## Mg2TeO5 (C2/c)
r2SCAN results
crystallographic density D_x: 4.83 g cm⁻³
energy relative to competing phases: 11 meV/atom
cohesive energy of the solid: 4.61 eV per atom

## HeLa16 (P3m1), nonmagnetic calculation
r2SCAN results
crystallographic density D_x: 6.09 g cm⁻³
cohesive energy of the solid: 3.63 eV per atom
density of states at the Fermi energy: 1.351 per eV per atom